Simulation summary

1. GeSSe (space group P3m1): PBE+D3(BJ) B0 39 GPa